Relaxed structures from a DFT study of these cases:
- H2 adsorbed on a full inhibitor layer of octylphosphonic acid (bound by OctPO3H2 → PC8H18O3* + ½ H2; 5.4 per nm²) on bare W(110)
- the reaction C8H18O3P* + H2 → OctPO3H2 + H* at a full inhibitor layer of octylphosphonic acid (bound by OctPO3H2 → PC8H18O3* + ½ H2; 5.4 per nm²) on bare W(110)

They can include metastable forms and reference structures, such as a clean host or a free molecule. Learned potentials proposed many of the starting structures, and made any amorphous part.

A slab (C64H144O24P8W84), relaxed in r2SCAN+rVV10 with the first 42 atoms held:
324
Lattice="12.9382 0 0 -5.9863 11.47 0 0 0 37.5" pbc="T T F"
W 3.862 0.273 6
W 11.586 0.819 6
W 6.373 1.365 6
W 1.159 1.912 6
W 8.883 2.458 6
W 3.669 3.004 6
W -1.545 3.55 6
W 6.179 4.096 6
W 0.965 4.643 6
W 8.69 5.189 6
W 3.476 5.735 6
W -1.738 6.281 6
W 5.986 6.827 6
W 0.772 7.374 6
W 8.497 7.92 6
W 3.283 8.466 6
W -1.931 9.012 6
W 5.793 9.558 6
W 0.579 10.104 6
W -4.635 10.651 6
W 3.09 11.197 6
W 0 0 8.235
W 7.724 0.546 8.235
W 2.51 1.092 8.235
W 10.235 1.639 8.235
W 5.021 2.185 8.235
W -0.193 2.731 8.235
W 7.531 3.277 8.235
W 2.317 3.823 8.235
W 10.042 4.37 8.235
W 4.828 4.916 8.235
W -0.386 5.462 8.235
W 7.338 6.008 8.235
W 2.124 6.554 8.235
W -3.09 7.101 8.235
W 4.635 7.647 8.235
W -0.579 8.193 8.235
W 7.145 8.739 8.235
W 1.931 9.285 8.235
W -3.283 9.832 8.235
W 4.441 10.378 8.235
W -0.772 10.924 8.235
W 3.855 0.265 10.481
W 11.593 0.825 10.47
W 6.366 1.359 10.474
W 1.159 1.911 10.488
W 8.882 2.458 10.462
W 3.665 2.999 10.455
W -1.544 3.552 10.453
W 6.18 4.092 10.456
W 0.967 4.644 10.459
W 8.687 5.19 10.467
W 3.473 5.749 10.473
W -1.743 6.288 10.471
W 5.983 6.82 10.463
W 0.783 7.374 10.473
W 8.491 7.922 10.467
W 3.29 8.469 10.466
W -1.938 9.009 10.48
W 5.796 9.562 10.473
W 0.57 10.094 10.461
W -4.619 10.669 10.468
W 3.092 11.192 10.46
W 7.703 0.532 12.622
W 10.223 1.661 12.61
W 2.346 3.879 12.641
W 10.057 4.357 12.64
W 4.84 4.885 12.597
W -0.38 5.466 12.602
W 7.149 8.741 12.556
W 1.931 9.282 12.626
W 12.923 0.007 12.695
W 2.486 1.114 12.701
W 5.047 2.162 12.683
W -0.178 2.741 12.693
W 7.555 3.279 12.658
W 7.329 6.017 12.699
W 2.135 6.592 12.693
W -3.102 7.064 12.683
W 4.673 7.641 12.678
W -0.574 8.191 12.668
W -3.319 9.833 12.73
W 4.433 10.383 12.687
W -0.809 10.865 12.678
O 12.805 0.017 14.801
O 5.316 2.004 14.754
O 0.072 2.836 14.791
O 7.733 3.227 14.76
O 2.374 3.953 14.799
O -2.944 6.852 14.798
O -0.694 7.958 14.839
O 2 9.432 14.833
O -3.621 9.601 14.826
O 4.411 10.611 14.821
O -0.707 10.953 14.84
O 7.519 0.503 14.91
O 2.269 1.441 14.871
O 9.895 1.751 14.915
O 10.105 4.195 14.913
O 4.829 4.865 14.884
O -0.632 5.496 14.879
O 7.077 5.999 14.885
O 4.927 7.429 14.87
H 9.307 0.972 15.037
H -1.085 4.636 15.059
H 3.865 4.689 15.103
H 1.83 10.402 15.073
O 2.178 6.972 15.179
P 6.023 0.765 15.289
P 1.535 2.751 15.269
P 9.128 3.128 15.332
P 5.652 6.16 15.347
P -1.529 6.772 15.314
H 5.742 8.614 15.443
P 5.735 10.767 15.566
H 2.148 0.472 15.879
P 2.042 8.26 15.914
H -1.326 10.178 15.886
O 6.232 9.324 15.969
H -0.013 8.447 16.082
P -3.386 9.862 16.282
O -1.867 9.751 16.65
O -3.865 11.281 16.693
O 0.736 8.484 16.757
H 11.579 1.218 16.9
H 4.227 8.535 16.867
C 11.431 0.159 17.129
C 5.875 0.952 17.071
C 1.405 2.847 17.057
C 8.865 2.936 17.098
C 5.508 6.242 17.137
C -1.615 6.669 17.107
H 8.679 1.864 17.228
H 0.964 3.835 17.223
H -3.978 7.738 17.187
C 3.211 8.728 17.19
H 3.1 9.817 17.24
H 4.8 0.853 17.256
H 6.114 2.004 17.262
H 7.91 3.426 17.291
H -2.579 6.191 17.301
H 4.43 6.166 17.322
H 10.373 0.034 17.385
H 0.656 2.111 17.367
H 5.787 7.272 17.388
H -1.72 7.706 17.421
H 3.492 3.272 17.483
H 0.468 6.182 17.534
C -4.143 8.773 17.491
H 7.723 8.947 17.463
H 0.436 10.467 17.814
H 7.721 0.178 17.902
H 2.971 1.643 17.891
C 2.662 2.69 17.904
H 10.898 3.07 17.858
H 6.011 4.258 17.854
H 7.338 5.423 17.925
C 6.637 0.046 18.027
H -0.679 4.928 17.988
C -0.524 6.011 17.957
H -5.56 11.308 18.001
C 9.888 3.405 18.118
H 9.917 4.498 18.129
C 6.259 5.302 18.074
C 6.333 11.182 18.287
H 6.187 10.112 18.461
H 3.031 7.056 18.57
C 2.922 8.147 18.575
H 1.882 8.347 18.845
H -2.458 9.026 18.818
C -3.547 9.11 18.861
H -3.744 10.166 19.073
C 2.378 3.126 19.336
H -0.427 7.673 19.3
H 12.123 1.539 19.419
H 2.291 4.219 19.37
C -0.616 6.592 19.367
H 4.887 8.573 19.352
C 6.239 0.37 19.461
H 9.604 1.807 19.523
C 9.498 2.898 19.501
C 5.883 5.652 19.515
H 5.162 0.186 19.565
C 12.069 0.456 19.59
H 6.378 1.445 19.641
H 1.391 2.744 19.632
H 5.994 6.737 19.637
C 3.84 8.758 19.623
H 3.716 9.848 19.601
H 8.431 3.094 19.658
H 4.813 5.446 19.661
H -1.654 6.494 19.714
H 9.098 7.22 19.877
H 11.052 0.252 19.952
H 4.402 2.992 20.078
C -4.024 8.289 20.051
H 1.349 6.171 20.156
H 7.831 8.399 20.195
H 1.144 0.338 20.332
H 3.427 1.567 20.383
C 3.395 2.665 20.368
C 0.301 5.993 20.424
H 0.882 9.985 20.361
H -1.576 3.384 20.469
H 0.173 4.905 20.462
H 7.75 5.153 20.463
C 0.993 11.063 20.538
H 2.069 11.279 20.478
C 10.287 3.513 20.644
H 6.528 3.896 20.613
C 6.679 4.984 20.628
C 0.134 0.058 20.663
H 10.114 4.599 20.665
H 7.091 10.434 20.757
C 3.587 8.254 21.035
H 3.765 7.172 21.078
H -2.191 8.653 21.092
H 2.53 8.401 21.291
C -3.266 8.765 21.286
H -3.434 9.844 21.4
H 3.068 4.286 21.735
H 0.118 7.678 21.748
C 3.06 3.188 21.756
C 0.017 6.585 21.8
H 5.516 8.833 21.797
H -0.123 1.764 21.949
C 0.482 11.414 21.929
C -0.136 0.669 22.027
H 10.124 1.836 21.972
H 2.027 2.907 22.004
C 9.915 2.912 21.992
C 6.289 5.543 21.993
H 6.398 6.636 21.963
H 4.263 10.038 22.019
H -0.584 11.157 21.993
H 6.523 1.032 22.063
H 8.833 3.005 22.142
H -1.035 6.396 22.055
C 4.458 8.958 22.067
H 5.221 5.353 22.17
H 11.789 0.399 22.352
H -3.413 6.999 22.514
H 5.023 2.949 22.603
C -3.593 8.08 22.601
H 1.951 6.29 22.705
H 1.875 0.475 22.771
H 8.277 8.193 22.832
H 3.947 1.606 22.923
C 3.985 2.702 22.86
C 0.901 6.057 22.921
H 1.188 9.649 22.94
H -1.208 3.492 22.997
H 0.835 4.962 22.96
H 8.166 5.163 22.973
H 2.293 11.01 23.019
C 0.855 0.218 23.088
C 1.23 10.739 23.068
C 10.646 3.546 23.166
H 10.406 4.618 23.215
C 7.097 5.009 23.167
H -5.158 10.593 23.159
H 6.959 3.924 23.257
H 4.464 7.396 23.547
H -1.692 8.542 23.485
C 4.243 8.469 23.492
C -2.754 8.648 23.74
H 3.184 8.576 23.76
H -2.938 9.727 23.818
H 3.679 4.398 24.136
C 3.642 3.305 24.215
H 0.538 7.731 24.211
H 6.152 9.139 24.219
C 0.521 6.636 24.277
H 10.543 1.824 24.44
H 0.644 1.911 24.388
H 6.868 6.765 24.372
C 0.677 11.113 24.437
H 6.665 0.735 24.532
C 0.586 0.818 24.46
C 10.311 2.894 24.501
H 2.601 3.062 24.462
C 6.729 5.683 24.483
H -0.518 6.366 24.5
C 5.096 9.216 24.51
H 4.85 10.284 24.462
H -0.374 10.805 24.496
H 9.231 2.961 24.671
H 5.66 5.535 24.678
H 12.496 0.59 24.758
H -2.823 6.918 25.003
H 5.601 3.057 25.096
C -3.009 7.995 25.09
H 2.586 0.497 25.229
H 2.463 6.472 25.228
C 4.559 2.835 25.333
C 1.426 6.18 25.412
H -4.07 8.097 25.351
C 1.549 0.31 25.522
H 4.483 1.756 25.48
H -0.796 3.433 25.528
H 1.404 5.092 25.517
H 8.608 5.331 25.499
H 1.464 9.408 25.527
C 1.461 10.5 25.588
H 2.503 10.831 25.568
C 11.061 3.519 25.668
C 7.54 5.189 25.671
H -4.549 10.701 25.66
H -2.109 4.584 25.759
H 7.376 4.124 25.852
C 4.916 8.708 25.933
H 5.192 7.653 26.008
H -1.081 8.454 25.967
C -2.142 8.577 26.198
H 4.323 3.32 26.283
H 3.875 8.799 26.253
H -2.329 9.647 26.32
H 1.121 6.612 26.368
H 1.383 0.79 26.488
H 10.808 3.042 26.617
H 7.277 5.724 26.587
H 5.533 9.266 26.641
H 1.041 10.776 26.557
H -2.333 8.093 27.158

A slab (C64H146O24P8W84), relaxed in r2SCAN+rVV10 with the first 42 atoms held:
326
Lattice="12.9382 0 0 -5.9863 11.47 0 0 0 37.5" pbc="T T F"
W 3.862 0.273 6
W 11.586 0.819 6
W 6.373 1.365 6
W 1.159 1.912 6
W 8.883 2.458 6
W 3.669 3.004 6
W -1.545 3.55 6
W 6.179 4.096 6
W 0.965 4.643 6
W 8.69 5.189 6
W 3.476 5.735 6
W -1.738 6.281 6
W 5.986 6.827 6
W 0.772 7.374 6
W 8.497 7.92 6
W 3.283 8.466 6
W -1.931 9.012 6
W 5.793 9.558 6
W 0.579 10.104 6
W -4.635 10.651 6
W 3.09 11.197 6
W 0 0 8.235
W 7.724 0.546 8.235
W 2.51 1.092 8.235
W 10.235 1.639 8.235
W 5.021 2.185 8.235
W -0.193 2.731 8.235
W 7.531 3.277 8.235
W 2.317 3.823 8.235
W 10.042 4.37 8.235
W 4.828 4.916 8.235
W -0.386 5.462 8.235
W 7.338 6.008 8.235
W 2.124 6.554 8.235
W -3.09 7.101 8.235
W 4.635 7.647 8.235
W -0.579 8.193 8.235
W 7.145 8.739 8.235
W 1.931 9.285 8.235
W -3.283 9.832 8.235
W 4.441 10.378 8.235
W -0.772 10.924 8.235
W 3.853 0.268 10.482
W 11.597 0.824 10.475
W 6.364 1.36 10.473
W 1.159 1.908 10.493
W 8.882 2.456 10.461
W 3.663 2.999 10.457
W -1.543 3.551 10.453
W 6.176 4.091 10.454
W 0.967 4.643 10.46
W 8.686 5.188 10.464
W 3.473 5.748 10.473
W -1.738 6.286 10.466
W 5.987 6.829 10.472
W 0.785 7.374 10.474
W 8.506 7.915 10.451
W 3.29 8.469 10.468
W -1.934 9.012 10.478
W 5.779 9.573 10.453
W 0.572 10.098 10.462
W -4.628 10.659 10.48
W 3.09 11.195 10.461
W 7.705 0.532 12.625
W 10.225 1.663 12.61
W 2.338 3.882 12.642
W 10.056 4.356 12.635
W 4.836 4.886 12.598
W -0.385 5.47 12.602
W 7.179 8.728 12.572
W 1.934 9.283 12.628
W 12.924 0.001 12.72
W 2.482 1.116 12.708
W 5.046 2.162 12.686
W -0.181 2.738 12.699
W 7.554 3.275 12.657
W 7.323 5.991 12.691
W 2.133 6.594 12.699
W -3.096 7.065 12.656
W 4.667 7.638 12.682
W -0.574 8.197 12.664
W -3.287 9.852 12.734
W 4.435 10.387 12.68
W -0.797 10.874 12.684
H 7.671 8.056 14.221
H 7.288 8.801 14.418
O 5.319 2.004 14.754
O 0.066 2.844 14.799
O 7.734 3.219 14.753
O 2.364 3.966 14.801
O -2.978 6.87 14.783
O -0.733 7.988 14.835
O 2.024 9.43 14.843
O -3.429 9.7 14.841
O 4.38 10.655 14.821
O 6.808 11.436 14.844
O 7.532 0.511 14.895
O 2.26 1.453 14.886
O 9.906 1.767 14.915
O 10.098 4.213 14.896
O 4.799 4.857 14.88
O -0.656 5.522 14.879
O 7.056 5.945 14.901
O 4.928 7.419 14.879
O -0.694 10.952 14.855
H 9.327 0.981 15.039
H -1.114 4.664 15.057
H 3.833 4.677 15.096
H 1.856 10.399 15.082
O 2.162 6.97 15.177
P 6.037 0.768 15.285
P 1.528 2.765 15.28
P 9.13 3.14 15.321
P -1.564 6.796 15.302
P 5.632 6.138 15.356
H 5.635 8.644 15.548
P 5.674 10.8 15.616
H 2.137 0.504 15.913
P 2.026 8.254 15.922
H -0.032 8.455 16.042
H -1.274 10.209 15.996
O 6.045 9.355 16.136
P -3.325 9.926 16.316
O 0.708 8.493 16.734
O -3.873 11.316 16.731
O -1.825 9.839 16.775
H 4.189 8.466 16.946
H 11.584 1.279 16.95
C 5.925 0.966 17.067
C 1.393 2.864 17.068
C 8.869 2.973 17.085
C 5.473 6.2 17.148
C -1.654 6.703 17.093
H -3.993 7.764 17.063
C 11.386 0.226 17.164
H 8.67 1.905 17.227
H 6.171 2.018 17.245
H 0.937 3.844 17.24
C 3.169 8.672 17.239
H 4.858 0.866 17.289
H 7.92 3.475 17.269
H -2.627 6.247 17.293
H 4.391 6.157 17.315
H 7.713 8.979 17.321
H 3.083 9.761 17.328
H 10.317 0.142 17.398
H 0.651 2.115 17.364
H 5.786 7.211 17.433
H -1.733 7.744 17.407
C -4.159 8.784 17.414
H 0.421 6.22 17.546
H 3.432 3.384 17.606
H 5.962 4.172 17.734
H 7.801 0.197 17.827
H 3.019 1.688 17.821
H 0.514 10.487 17.812
C 2.637 2.704 17.934
H 10.901 3.102 17.857
H -0.722 4.939 17.924
C -0.578 6.022 17.939
C 6.725 0.068 18.002
H 7.255 5.346 18.002
C 9.89 3.44 18.108
H 9.92 4.533 18.122
C 6.171 5.196 18.06
H -5.641 11.325 18.11
C 6.238 11.184 18.338
H 6.085 10.105 18.437
H 2.888 6.943 18.524
C 2.824 8.036 18.587
H 1.785 8.262 18.843
C -3.674 9.014 18.848
H -2.585 8.925 18.893
H -3.894 10.05 19.132
C 6.392 0.416 19.446
C 2.276 2.953 19.397
C -0.71 6.545 19.367
H -0.517 7.627 19.355
H 4.782 8.337 19.449
H 9.571 1.832 19.484
C 9.475 2.923 19.477
H 4.62 5.136 19.547
C 5.685 5.405 19.496
H 5.333 0.189 19.62
H 6.491 1.501 19.582
H 12.015 1.451 19.609
H 1.271 2.544 19.578
H 8.408 3.124 19.613
H 2.191 4.031 19.578
H 8.876 7.039 19.634
C 11.896 0.363 19.674
H -1.758 6.436 19.679
H 5.732 6.477 19.721
C 3.734 8.54 19.7
H 3.647 9.631 19.763
H 10.841 0.182 19.92
C 8.671 8.086 19.899
H 7.577 8.187 19.928
H 3.277 1.252 20.243
H 1.23 6.078 20.184
H 4.235 2.721 20.294
C 3.215 2.334 20.421
H 6.411 3.586 20.423
H 0.045 4.8 20.378
C 0.174 5.888 20.412
H 1.178 10.099 20.379
H 2.306 11.449 20.359
H -1.624 3.365 20.518
C 1.248 11.188 20.5
H 0.876 0.073 20.613
C 6.439 4.669 20.596
H 7.497 4.963 20.571
C 10.235 3.507 20.654
H 10.074 4.594 20.693
H 6.727 10.186 20.778
C 6.777 11.283 20.8
H 3.501 6.836 20.995
C 3.4 7.927 21.053
H -2.576 8.334 21.189
H 2.343 8.12 21.284
C -3.669 8.408 21.263
H -3.881 9.458 21.502
C 2.73 2.592 21.841
C -0.147 6.386 21.816
C 6.799 0.113 21.904
H 9.992 1.796 21.918
H 1.686 2.257 21.922
H -0.015 7.477 21.855
H 6.795 1.209 21.973
C 9.795 2.873 21.963
H 2.706 3.674 22.023
H 4.811 4.657 22.001
C 5.859 4.985 21.971
H -1.211 6.206 22.02
H 5.321 8.253 21.965
H 8.708 2.973 22.061
H 5.837 6.074 22.096
H -0.228 11.271 22.057
C 12.357 0.293 22.185
H -0.493 1.386 22.241
H 9.007 6.479 22.182
C 4.264 8.455 22.188
H 4.172 9.547 22.234
H 11.294 0.069 22.344
C 8.797 7.533 22.412
H 7.705 7.608 22.516
H 1.749 5.938 22.735
H 3.565 0.832 22.757
C 3.548 1.917 22.93
H 4.593 2.246 22.871
H 0.569 4.647 22.86
C 0.684 5.738 22.912
H 2.715 11.35 22.884
H 1.689 9.927 22.966
C 1.675 11.023 23.023
H 6.638 3.284 23.055
H -1.381 3.378 23.098
H 7.651 4.715 23.136
C 10.466 3.456 23.197
C 6.607 4.378 23.151
H 7.078 10.031 23.236
H -4.696 11.342 23.169
H 10.248 4.531 23.261
C -5.764 11.123 23.306
H 3.983 6.769 23.499
C 3.908 7.862 23.545
H -2.386 7.819 23.619
C -3.475 7.908 23.73
H 2.856 8.081 23.772
H -3.671 8.966 23.947
C 3.002 2.199 24.323
C 0.303 6.215 24.307
H 7.159 1.081 24.439
H 10.243 1.696 24.395
H 1.958 1.872 24.369
H 0.406 7.306 24.356
H 5.835 8.164 24.436
C 1.191 11.455 24.4
C 10.023 2.766 24.48
H 2.98 3.283 24.485
H 4.93 4.425 24.49
C 5.976 4.755 24.484
H -0.759 6.002 24.476
H 0.152 11.132 24.53
H 8.934 2.844 24.567
H 5.947 5.847 24.554
C 12.725 0.103 24.694
H 9.182 6.002 24.669
C 4.787 8.389 24.67
H 4.714 9.481 24.69
H -0.086 1.189 24.781
H 5.664 11.392 24.807
C 9.009 7.058 24.907
H 7.924 7.162 25.033
H 3.825 0.444 25.293
H 2.2 5.776 25.26
C 3.802 1.529 25.43
H 4.837 1.878 25.429
H 1.01 4.482 25.398
C 1.136 5.568 25.404
H 3.079 11.256 25.449
H 2.057 9.821 25.524
C 2.044 10.913 25.536
H 6.757 3.102 25.659
H -1.167 3.241 25.671
C 10.683 3.331 25.728
C 6.699 4.193 25.7
H -4.368 11.043 25.726
H 7.721 4.573 25.762
H 7.335 9.785 25.758
C -5.443 10.866 25.809
H 10.452 4.393 25.852
C 4.43 7.828 26.039
H 4.517 6.739 26.057
H -2.142 7.286 26.112
C -3.224 7.413 26.208
H 3.4 8.077 26.307
H 3.38 1.733 26.416
H 0.856 5.931 26.395
H -3.41 8.455 26.48
H 1.67 11.231 26.511
H 10.353 2.812 26.63
H 6.187 4.461 26.627
H 5.082 8.229 26.818
H -5.762 11.206 26.796
H 9.376 6.786 27.035

A slab (C64H146O24P8W84), relaxed in r2SCAN+rVV10 with the first 42 atoms held:
326
Lattice="12.9382 0 0 -5.9863 11.47 0 0 0 37.5" pbc="T T F"
W 3.862 0.273 6
W 11.586 0.819 6
W 6.373 1.365 6
W 1.159 1.912 6
W 8.883 2.458 6
W 3.669 3.004 6
W -1.545 3.55 6
W 6.179 4.096 6
W 0.965 4.643 6
W 8.69 5.189 6
W 3.476 5.735 6
W -1.738 6.281 6
W 5.986 6.827 6
W 0.772 7.374 6
W 8.497 7.92 6
W 3.283 8.466 6
W -1.931 9.012 6
W 5.793 9.558 6
W 0.579 10.104 6
W -4.635 10.651 6
W 3.09 11.197 6
W 0 0 8.235
W 7.724 0.546 8.235
W 2.51 1.092 8.235
W 10.235 1.639 8.235
W 5.021 2.185 8.235
W -0.193 2.731 8.235
W 7.531 3.277 8.235
W 2.317 3.823 8.235
W 10.042 4.37 8.235
W 4.828 4.916 8.235
W -0.386 5.462 8.235
W 7.338 6.008 8.235
W 2.124 6.554 8.235
W -3.09 7.101 8.235
W 4.635 7.647 8.235
W -0.579 8.193 8.235
W 7.145 8.739 8.235
W 1.931 9.285 8.235
W -3.283 9.832 8.235
W 4.441 10.378 8.235
W -0.772 10.924 8.235
W 3.854 0.268 10.481
W 11.596 0.824 10.474
W 6.364 1.361 10.472
W 1.159 1.909 10.491
W 8.883 2.457 10.462
W 3.663 3 10.455
W -1.544 3.551 10.453
W 6.176 4.093 10.454
W 0.967 4.644 10.459
W 8.686 5.189 10.466
W 3.474 5.749 10.473
W -1.738 6.287 10.467
W 5.988 6.83 10.474
W 0.785 7.375 10.474
W 8.507 7.915 10.453
W 3.29 8.469 10.468
W -1.934 9.012 10.48
W 5.779 9.573 10.453
W 0.573 10.098 10.461
W -4.628 10.658 10.48
W 3.09 11.195 10.46
W 7.706 0.534 12.623
W 10.224 1.662 12.612
W 2.338 3.884 12.638
W 10.056 4.356 12.637
W 4.836 4.889 12.6
W -0.386 5.471 12.603
W 7.181 8.728 12.574
W 1.934 9.283 12.628
W 12.928 0.001 12.716
W 2.483 1.118 12.704
W 5.046 2.165 12.682
W -0.183 2.738 12.696
W 7.553 3.277 12.658
W 7.324 5.992 12.695
W 2.134 6.595 12.697
W -3.094 7.067 12.661
W 4.667 7.639 12.686
W -0.572 8.197 12.666
W -3.285 9.852 12.736
W 4.437 10.387 12.679
W -0.796 10.875 12.681
H 7.68 8.059 14.222
H 7.282 8.796 14.42
O 5.318 2.009 14.747
O 0.061 2.841 14.795
O 7.729 3.226 14.753
O 2.356 3.974 14.793
O -2.97 6.875 14.79
O -0.721 7.986 14.84
O 2.01 9.433 14.837
O -3.431 9.7 14.847
O 4.392 10.649 14.816
O 6.822 11.433 14.835
O 7.532 0.515 14.895
O 2.264 1.464 14.873
O 9.888 1.768 14.927
O 10.096 4.215 14.903
O 4.798 4.864 14.886
O -0.656 5.52 14.883
O 7.056 5.947 14.912
O 4.936 7.427 14.886
O -0.691 10.958 14.85
H 9.284 0.997 15.039
H -1.121 4.664 15.058
H 3.831 4.693 15.098
H 1.846 10.402 15.075
O 2.165 6.976 15.195
P 6.037 0.775 15.281
P 1.524 2.771 15.271
P 9.122 3.148 15.33
P -1.556 6.798 15.309
P 5.633 6.144 15.367
H 5.656 8.658 15.569
P 5.683 10.811 15.611
H 2.178 0.526 15.896
P 2.027 8.266 15.927
H -1.254 10.203 15.985
H -0.029 8.459 16.064
O 6.059 9.373 16.156
P -3.304 9.941 16.318
O 0.714 8.504 16.75
O -3.818 11.346 16.723
O -1.802 9.829 16.764
H 11.573 1.322 16.875
H 4.196 8.505 16.916
C 11.4 0.274 17.132
C 5.914 0.985 17.061
C 1.4 2.877 17.056
C 8.839 2.994 17.094
C -1.644 6.704 17.103
H -3.977 7.805 17.143
H 8.632 1.928 17.242
H 6.157 2.039 17.229
H 0.946 3.86 17.22
C 5.459 6.221 17.161
C 3.182 8.728 17.216
H 3.103 9.821 17.248
H 4.843 0.891 17.269
H 7.889 3.503 17.255
H -2.615 6.244 17.302
H 4.375 6.163 17.318
H 10.339 0.178 17.396
H 0.663 2.132 17.372
H 5.748 7.244 17.425
H -1.727 7.744 17.416
H 7.733 9.033 17.364
H 3.467 3.369 17.514
H 0.434 6.208 17.533
C -4.139 8.838 17.455
H 7.775 0.21 17.86
H 3.009 1.705 17.854
C 2.659 2.737 17.904
H 10.851 3.103 17.918
H 5.947 4.224 17.865
C -0.56 6.029 17.947
H 0.472 10.515 17.851
C 6.694 0.098 18.021
H -0.715 4.947 17.956
H 7.251 5.405 18.038
H -5.595 11.425 18.031
C 9.841 3.467 18.133
H 9.893 4.559 18.12
C 6.167 5.266 18.121
C 6.292 11.3 18.302
H 6.144 10.23 18.478
H 2.962 7.08 18.614
C 2.869 8.173 18.604
H 1.832 8.395 18.868
H -2.548 9.008 18.911
C -3.635 9.121 18.874
H -3.829 10.172 19.116
C 2.341 3.103 19.35
H -0.473 7.666 19.321
C 6.339 0.485 19.449
H -0.865 1.661 19.427
H 2.268 4.193 19.441
C -0.658 6.584 19.367
H 4.841 8.571 19.386
C 9.386 3.001 19.51
C 5.706 5.578 19.548
H 5.263 0.326 19.587
C 11.99 0.579 19.593
H 6.5 1.565 19.578
H 9.464 1.909 19.561
H 1.34 2.722 19.595
H 8.319 3.225 19.616
H 4.638 5.333 19.634
C 3.796 8.78 19.649
H 3.694 9.872 19.616
H -1.697 6.477 19.71
H 5.773 6.663 19.692
H 8.859 7.187 19.721
H 10.952 0.396 19.9
C -4.236 8.248 19.965
H 7.614 8.394 20.021
H 1.309 6.156 20.143
H 4.335 2.897 20.159
H 3.328 1.474 20.346
C 3.313 2.571 20.389
H 0.139 4.878 20.425
C 0.262 5.968 20.41
H 0.949 10.133 20.431
H 2.183 11.387 20.441
H 1.017 0.411 20.462
C 1.103 11.214 20.543
H -1.724 3.466 20.56
H 6.368 3.826 20.649
H 7.537 5.139 20.592
C -0.02 0.167 20.728
C 10.134 3.622 20.677
H 9.985 4.712 20.669
C 6.466 4.918 20.694
H 6.895 10.546 20.845
H 3.662 7.206 21.111
C 3.52 8.293 21.063
H -2.501 8.436 21.209
H 2.465 8.472 21.31
C -3.587 8.565 21.309
H -3.747 9.626 21.538
C 2.923 3.031 21.785
H 2.934 4.128 21.811
C -0.025 6.529 21.797
H 0.048 7.627 21.762
C 6.628 0.194 21.921
H -0.316 1.917 21.941
H 5.458 8.782 21.864
H 5.547 0.021 22.006
H 6.764 1.281 22.004
H 9.854 1.976 22.026
H 1.879 2.747 21.975
C 9.677 3.059 22.014
C 5.977 5.435 22.045
H 6.031 6.53 22.029
H 4.267 10.055 22.039
C -0.378 0.826 22.05
H 8.591 3.184 22.104
H -1.069 6.306 22.051
H 8.845 6.653 22.109
C 4.401 8.967 22.105
H 4.913 5.19 22.164
H 11.512 0.608 22.287
C 8.854 7.694 22.453
H 4.848 2.72 22.695
H 1.927 6.221 22.659
H 7.809 7.946 22.682
H 3.726 1.402 22.947
C 3.796 2.497 22.909
C 0.879 6.007 22.906
H 1.543 0.561 22.996
H 0.797 4.914 22.965
H 1.22 9.897 23.003
H 2.426 11.175 23.026
H -1.489 3.591 23.115
H 7.821 5.091 23.106
C 1.345 10.986 23.084
C 0.484 0.378 23.219
C 10.361 3.696 23.214
H 10.165 4.778 23.216
C 6.748 4.934 23.262
H -5.602 10.763 23.338
H 6.616 3.85 23.375
H -2.216 7.474 23.487
C 4.119 8.506 23.528
H 4.268 7.422 23.592
H -2.816 9.899 23.647
C -3.24 7.784 23.721
H 3.062 8.681 23.766
H 3.467 4.179 24.192
H 0.588 7.708 24.181
C 3.411 3.086 24.258
C 0.548 6.614 24.264
H 6.045 9.044 24.315
H 0.237 2.156 24.387
H 6.444 6.722 24.397
C -3.198 9.164 24.365
C 0.82 11.456 24.434
C 0.109 1.075 24.519
H 6.928 1.074 24.502
H 10.081 2.02 24.526
H 2.358 2.857 24.459
C 9.911 3.103 24.541
C 6.33 5.642 24.545
H -0.488 6.369 24.524
H -3.616 7.063 24.458
H 4.825 10.284 24.504
H -0.259 11.269 24.479
H 8.829 3.236 24.642
C 4.988 9.2 24.568
H -4.219 9.478 24.605
H 11.979 0.924 24.71
H 5.261 5.472 24.722
H 5.325 2.838 25.237
H 2.516 6.399 25.152
C 4.274 2.595 25.409
C 1.475 6.152 25.38
H -1.308 8.915 25.397
H 1.982 0.681 25.539
H 4.208 1.509 25.518
H 1.414 5.069 25.515
H 8.189 5.426 25.638
C -2.341 9.192 25.623
H 1.388 9.702 25.574
C 1.508 10.788 25.614
H 2.581 11.001 25.611
C 0.908 0.6 25.723
H -1.238 3.547 25.682
C 10.623 3.723 25.735
H -2.466 4.806 25.759
C 7.125 5.221 25.773
H -5.294 11.022 25.947
H 7.022 4.151 25.971
C 4.725 8.718 25.988
H 4.923 7.648 26.078
H -2.328 10.183 26.082
H 1.222 6.622 26.332
H 3.683 8.883 26.27
H 3.977 3.045 26.358
H -2.715 8.485 26.368
H 0.677 1.185 26.616
H 1.101 11.132 26.567
H 10.262 3.317 26.681
H 6.793 5.756 26.664
H 5.355 9.238 26.713
